Compound & Space group & Case & Method & Result \\
\hline
B-Nb$_2$O$_5$ & #15 & interstitial Cr atom (Cr$_\text{i}$) & r2SCAN meta-GGA & Cr–O nearest-neighbour bond length for charge +6 1.65 Å; Cr–O nearest-neighbour bond length for charge +5 1.65 Å; Cr–O nearest-neighbour bond length for charge +4 1.76 Å; Cr–O nearest-neighbour bond length for charge +3 1.91 Å; Cr–O nearest-neighbour bond length for charge +2 1.94 Å; Cr–O nearest-neighbour bond length for charge +1 1.92 Å \\
MgZnO2 & Pmc21 & Cr on Mg's site, an ordered alloy & HSE06 hybrid DFT & Cr–O nearest-neighbour bond length for charge +2 1.78 Å; Cr displacement from the ideal lattice site, charge state +2 0.01 Å; Cr–O nearest-neighbour bond length for charge +1 1.88 Å; Cr displacement from the ideal lattice site, charge state +1 0.07 Å; Cr–O nearest-neighbour bond length for charge 0 1.97 Å; Cr displacement from the ideal lattice site, charge state 0 0.02 Å \\